Calculated properties

formula  symmetry  case  functional  remark  result
wurtzite GaN  P63mc  Ge–Mn defect pair (GeGa–MnGa), charge +1, spin 2, about C1 symmetry, nucleus: Ga with 4 N at 1.93 to 1.98 Å, 3.18 Å from the atom with the most spin  HSE  -  ⁶⁹Ga quadrupolar coupling constant CQ 10.5 MHz; asymmetry parameter η 0.88; spin density integrated over the atom's Voronoi cell 0.007 electrons; site-projected net spin of s character (PAW sphere) 0.004 electrons; l = 1 component of the spin population in the atom's PAW sphere 0.005 electrons; d contribution to the site's PAW-sphere spin magnetisation -0.001 electrons
hydroxylated monoclinic HfO2(-111), with 2.3 terminal OH and 2.3 bridging OH per nm²  -  reaction O-H* + NiCp2 → O-Ni(C5H5)* + CpH (first ligand exchange), 1.31 nm² cell  r²SCAN+rVV10  a structure isn't fully relaxed  new Ni-O bond length in the product 1.85 Å
subsurface interstitial S under the Al-terminated Al3Ti(110) surface  -  1.4 S atoms/nm², most stable site 2.15 to 5 Å deep  BEEF-vdW on rescaled rev-vdW-DF2 geometries  the same calculation in rev-vdW-DF2 missed its lab check on pure metals; metastable, as a structure with a displaced host atom lies over 1 eV lower  absorption energy (μ_S = E(H2S) − E(H2), gas-phase references, exothermic negative) 2.09 eV; energy with respect to surface-adsorbed S 4.09 eV
beta-ZrF4 (100)  -  ligand transfer F* + Ga(NMe2)3 → NMe2* + GaF(NMe2)2, which hands NMe2 to a top Zr atom (originally bonded to 6 F), 1.54 nm² cell  HSE06-D3(BJ)//r²SCAN+rVV10  r2SCAN+rVV10 missed its lab check on barriers; a lower path may exist  barrier height measured from the adsorbed state 0.66 eV; transition-state energy relative to the separated reactants -1.12 eV; reverse activation barrier relative to the adsorbed products 0.10 eV
amorphous gallium zinc oxide with an atomic Ga:Zn ratio of 1:5  -  Ga atom (bonded to 4 O; 3.22 Å from the defect) at an O vacancy holding one H (charge +1; as H on metal; the missing O was bonded to 1 Ga and 3 Zn; nearest metals Ga at 1.8 Å, Zn at 2.0 Å, Zn at 2.5 Å, Zn at 2.7 Å and Ga at 3.2 Å)  LAK on r²SCAN geometries  such values missed their lab check; a learned potential made the glass  nuclear quadrupole coupling constant C_Q of ⁷¹Ga 25.8 MHz
diamond-cubic Ge  Fd-3m  Al–S defect pair (AlGe–SGe), net spin 0 μB at charge +1 and 1 μB at charge 0  HSE  depends on the cell's size  transition level ε(+/0) measured from the VBM 0.55 eV; transition level ε(+/0) measured down from the CBM 0.25 eV
Ru(0001) surface with a monolayer of hydrogen adsorbed at fcc hollow sites  -  C atom (in a molecule with no bond to the surface; bonded to 3 H and Si; one of 3 alike) of intact adsorbed trimethyl(pyrrolidino)silane, coverage 0.99 per nm²  r²SCAN ΔSCF on r²SCAN+rVV10 geometries  not checked against measurements  initial-state part of the C 1s shift (relative to C bonded to 3 H and Si in gaseous SiMe3(NC4H8), after adding the adsorbate-free surface's work function) 0.55 eV
transition state of the gas-phase ligand exchange TaH3Cp2 + SiH2Cl2 → TaH2Cp2Cl + SiH3Cl  -  singlet path  ωB97X-D3(BJ)  -  magnitude of the imaginary wavenumber 103 cm-1; bond length d_Ta–Si of the additional bond between the two reacting species 3.40 Å; Ta–Si Mayer BO (additional inter-reactant bond) 0.13; sum of Hirshfeld atomic charges Σq over the fragment from reactant 1 0.38 e
gas-phase ion-pair formation e⁻ + InCl2(iPr-amd) → InCl(iPr-amd)⁺ + Cl⁻ + e⁻  -  iPr-amd: N,N'-diisopropylacetamidinato  PBE0-D3(BJ)//ωB97X-D3(BJ)  not checked against measurements  Eth (thermochemical, 0 K) 6.70 eV
zinc-blende GaAs  F-43m  Be–O defect pair (BeGa–OAs), charge 0  r²SCAN  such values missed their lab check; one k-point can split like atoms by about 0.3 eV  initial-state As 3d core-level shift (CLS) in binding energy vs. pristine bulk, mean over 3 atoms 3.0 Å from the defect centre -0.23 eV; initial-state As 3d core-level shift (CLS) in binding energy vs. pristine bulk, mean over 2 atoms 4.0 Å from the defect centre 0.06 eV; initial-state As 3d core-level shift (CLS) in binding energy vs. pristine bulk, mean over 3 atoms 5.1 Å from the defect centre 0.01 eV
bare Cu(110)  -  reaction SiH4 → SiH3* + H* (dissociative adsorption), 1.08 nm² cell  r²SCAN+rVV10  -  net Bader charge of the reacting Cu atom at the saddle point -0.03 e; net Bader charge of the reacting Si atom at the saddle point 2.14 e; net Bader charge of the reacting H atom at the saddle point -0.32 e
α-cristobalite SiO2(101) terminated by 4.9 non-geminal single silanol groups per nm²  -  reaction O-Mn(EtCp)* + H2S → O-Mn(SH)* + EtCpH (co-reactant's ligand exchange; following O-H* + Mn(EtCp)2 → O-Mn(EtCp)* + EtCpH; the grafted Mn is bonded to one O and one OH of the surface), 1.63 nm² cell  ωB97M-V//r²SCAN+rVV10  r2SCAN+rVV10 missed its lab check on barriers  ΔE‡ (from the adsorbed state) 0.73 eV; transition-state energy relative to the separated reactants 0.25 eV; Ea,rev (from adsorbed products) 0.87 eV; effective energy barrier including the desorption step (largest climb from any state to any later state) 0.89 eV
vapor-phase ligand metathesis of Co(CH2CHCH2)(CO)3 with AlI3 giving CoI(CO)3 and Al(CH2CHCH2)I2  -  -  ωB97M-V//ωB97X-D3(BJ)  not checked against measurements  TS enthalpy at 298 K relative to separated reactants (singlet pathway, step 1 of 2) 2.4 kJ/mol
amorphous gallium zinc oxide with an atomic Ga:Zn ratio of 1:2  -  O atom (neighbours Ga at 1.84 Å (which has 4 O), Zn at 1.88 Å (4 O), Zn at 1.90 Å (4 O)), defect-free, quenched sample 5, 1 eV broadening, energy scale calibrated to ZnO's measured peak  r²SCAN with half a core hole  not checked against measurements; a learned potential made the glass  σ_peak (O K-edge absorption, 1st of 4 peaks) 1.11 Mb; X-ray absorption cross-section σ at the 2nd of 4 O K-edge peaks 1.34 Mb; oxygen K-edge X-ray absorption cross section at peak 3 of 4 0.67 Mb; O K-edge absorption cross section at the 4th of 4 peaks 0.51 Mb
a Ga vacancy near the interface of SiO2 on the polar faces of Al0.25Ga0.75N  -  5.8 Å into the Al0.25Ga0.75N from interface 1, the metal face, (0001), of Al0.25Ga0.75N against SiO2, at a site bonded to 4 N  r²SCAN  one site in one model; the defect moves or rebonds away from this site; includes a wider rearrangement of the stack; not converged with the cell's size; an unsure charge correction; the same calculation in HSE06 missed its lab check  effective electron correlation energy, U_eff, of the defect in charge state +3 1.00 eV
ZrSiO4  I41/amd  Al-for-Si substitution (AlSi), charge +1, spin 1, about C2 symmetry, nucleus: Si with 4 O at 1.62 to 1.63 Å, 3.28 Å from the atom with the most spin, mean of 2 alike  HSE  a lower, rearranged state exists  spin density integrated over the atom's Voronoi cell -0.002 electrons; l = 1 component of the spin population in the atom's PAW sphere -0.001 electrons
amorphous 2:1:2 indium-gallium-zinc oxide  -  In atom (bonded to 6 O; 3.03 Å from the defect) at interstitial H (charge -1; as a hydroxyl; nearest metals Zn at 2.6 Å, In at 2.6 Å, In at 2.9 Å, In at 2.9 Å and In at 3.0 Å)  r²SCAN  not checked against measurements; a learned potential made the glass; it may ionize in a larger cell; metals trap two of the electrons, and in HSE06 such forms are almost never as stable as charge +1; without the cell's charged background, about 0.2 eV higher per unit of positive charge; with the core hole its sign may differ  initial-state indium 1s core-electron binding energy minus its mean value in the film without defects -0.53 eV; In 1s binding energy shift in the initial-state approximation, relative to the same atom without the defect -0.14 eV
reaction Al(C2H5)(Cp)* → Al(C2H5)* + (Cp)* on Al-terminated D023-ZrAl3(110)  -  -  r²SCAN+rVV10//rev-vdW-DF2  this method puts whole depositions too far uphill  reaction energy with each species adsorbed separately -0.35 eV
amorphous In-Ga-Zn oxide (In:Ga:Zn = 1:2:1)  -  O atom (bonded to 1 In, 1 Ga and 2 Zn; 3.43 Å from the defect) at interstitial H (charge -1; as a hydroxyl; nearest metals Ga at 2.5 Å, Ga at 2.5 Å, Ga at 2.8 Å, In at 2.8 Å and In at 3.0 Å)  HSE06 on r²SCAN geometries  such values missed their lab check; a learned potential made the glass; it may ionize in a larger cell; metals trap two of the electrons, and in HSE06 such forms are almost never as stable as charge +1; includes a lasting rearrangement of the glass; the sign means little, as η is near 1  oxygen-17 quadrupolar coupling C_Q -3.62 MHz
an intermediate of the gas-phase ligand exchange Rh(EtCp)(cod) + AlH3 → RhH(cod) + AlH2(EtCp)  -  singlet, with both the old and the new bonds; cod: 1,5-cyclooctadiene  ωB97X-D3(BJ)  -  Rh–C separation for the bond that undergoes scission in the reaction 2.26 Å; Rh–C Mayer BO (bond cleaved in the reaction) 0.68; Al–H separation for the bond that undergoes scission in the reaction 1.75 Å; Al–H Mayer BO (bond cleaved in the reaction) 0.43; Rh-H internuclear distance for the bond formed in going from reactants to products 1.63 Å; Mayer bond index of the Rh-H bond that the reaction creates 0.53
cubic BAs  -  Cu on B's site, in its lowest form at each charge  HSE  the spin is unsure; not checked against measurements  transition level ε(0/−) measured from the VBM 0.44 eV; dε(0/-1)/dP, referenced to the VBM 0 meV/GPa; d(EC − ET)/dp, 0/-1 level -6 meV/GPa
cubic Y2O3  Ia-3  Al on Y's site, charge +2, spin 1, on the Y site with 6 O at a mean 2.28 Å, about C2 symmetry, nucleus: Y with 6 O at 2.22 to 2.43 Å, 2.24 Å from the atom with the most spin, mean of 2 alike  HSE  the isotropic part lacks core polarization  A_iso(⁸⁹Y) 4.46 MHz; anisotropic ⁸⁹Y hyperfine parameter b (A∥ = a + 2b) 0.08 MHz
free-standing GeO2 in the rutile structure (P42/mnm, (001) slab, thickness = 10 cation layers)  -  2×2 cell, with 4 HF taken up on each face per 78 Å² cell  r²SCAN+rVV10  not checked against measurements  average bond distance of surface fluorine coordinated by 1 cation 1.72 Å; Bader charge averaged over surface F atoms with 1 cation–F bond -0.69 e; mean bond distance from surface F to its 2 nearest-neighbor cations 1.98 Å; mean Bader charge qB of μ_2-F at the surface -0.76 e; mean bond distance from surface O to its 2 nearest-neighbor cations 1.78 Å; mean Bader charge qB of μ_2-O at the surface -1.26 e
α-Al2O3  R-3c  Cl on O's site next to Zn on Al's site, in its lowest form at each charge  DD-r²SCAN  not checked against measurements  minimum principal component of the elastic dipole tensor for q = 0 (positive = expansive) 19.1 eV; median of the three elastic dipole tensor eigenvalues for the defect with charge 0 (positive when the crystal tends to expand) 27.2 eV; maximum eigenvalue of the elastic dipole tensor Pij for q = 0 (positive = expansive) 35.7 eV
O vacancy with 2 La in place of 2 Hf beside it near the interface of orthorhombic HfO2(100) on amorphous SiO2  -  0.7 Å into the orthorhombic HfO2 from interface 1  HISS  one site in one model; a metastable level in HSE06; includes a wider rearrangement of the stack; the same calculation in HSE06 missed its lab check  thermodynamic transition level (0/-1) with respect to the valence band maximum of orthorhombic HfO2 6.70 eV; thermodynamic transition level (-1/-2) with respect to the valence band maximum of orthorhombic HfO2 5.75 eV
orthorhombic Pca2₁ ZrO2  -  (101) film at +1% biaxial strain, uniform polarization reversal with the polar and spacer layers swapping roles  r²SCAN+rVV10  not checked against measurements  Psp (half the switching charge along c) 51.0 μC/cm²; spontaneous polarization Ps perpendicular to the film plane 36.3 μC/cm²
monoclinic Ga2O3  -  C–Ga defect pair (C_O–Ga_i), in its lowest form at each charge  r²SCAN  not checked against measurements  relaxation volume at charge +1, Fermi level at the top of the valence band 21.3 Å3; relaxation volume at charge +1, Fermi level at the bottom of the conduction band 28.5 Å3; slope of defect formation energy vs. (001) biaxial tensile strain, charge state +1, Fermi level at VBM -294 meV/%; strain sensitivity of the charged-state formation energy at the VBM, q = +1, uniaxial tensile stress along [100], signed per unit tensile strain -136 meV/%
Co  Fm-3m  in tension along [110], other stresses relaxed  GGA-PBEsol  -  spacing of the Co-Co neighbours stretched most by the load at 0% strain in tension 2.452 Å; spacing of the Co-Co neighbours stretched most by the load at 1% strain in tension 2.477 Å; spacing of the Co-Co neighbours stretched most by the load at 2.5% strain in tension 2.514 Å; spacing of the Co-Co neighbours stretched most by the load at 5% strain in tension 2.575 Å
sulfur-doped GaAlAs2 (P-4m2) containing 3.4×10²⁰ cm⁻³ of substitutional S_As (1.56% of that sublattice)  -  ordered alloy, periodic array of neutral dopants, at the undoped r2SCAN lattice, no spin-orbit coupling  TASK on r²SCAN geometries  not checked against measurements  Γ-valley energy relative to the conduction band minimum in the undoped host 0.161 eV; conduction valley shift (EΓ − Ec)_doped − (EΓ − Ec)_undoped -0.020 eV; separation above the conduction band edge of the valley at 0.94 of the way from Γ to M, undoped host 0.354 eV; doping-induced change in the separation from the CB minimum of the conduction valley at 0.94 along Γ→M 0.024 eV
the aqueous cleavage of the Si-N bond of Si(NH2)(OH)2-NH2 (a cluster model of silicon nitride) by H2F3⁻  -  3 further explicit waters, etchant at 1 mol/L, associative path  LC-ωPBE-D3(BJ)/SMD//B3LYP-D4  this method missed its lab check; the change with temperature is unreliable; ωB97M-V's Si-N barriers are far below those from measured etch rates  log10 of the Eyring rate constant per bond (s⁻¹) at 80 °C and 1 M etchant 7.4
bare MgO(100)  -  one impact of a neutral 15 eV Ar atom, incident along the normal, on a line that passes 1.09 Å from O at the top and 1.11 Å from Mg at the top, slab at 0 K, depths below the host's highest atom, negative above it  r²SCAN molecular dynamics  the total energy wasn't well conserved; one trajectory, not a mean  instantaneous projectile kinetic energy (t = 74.7 fs) 0.35 eV; instantaneous projectile kinetic energy (t = 104.7 fs) 1.83 eV; instantaneous projectile kinetic energy (t = 122.7 fs) 3.42 eV; instantaneous projectile kinetic energy (t = 136.8 fs) 4.06 eV; instantaneous projectile kinetic energy (t = 151.4 fs) 4.08 eV; instantaneous projectile kinetic energy (t = 166 fs) 4.04 eV
interstitial H near the interface of HfSiO4 on Si(001)  -  0.2 Å into the amorphous HfSiO4 from interface 1, the upper (001) face of Si against HfSiO4, bonded to 1 Si at charge +1, bonded to 1 Si at charge -1  TASK  one site in one model; one charge is only metastable; not converged with the cell's size; its depth differs with its charge; the same calculation in HSE06 missed its lab check  Fermi energy relative to the Si VBM at which charge states +1 and -1 are equally stable 1.14 eV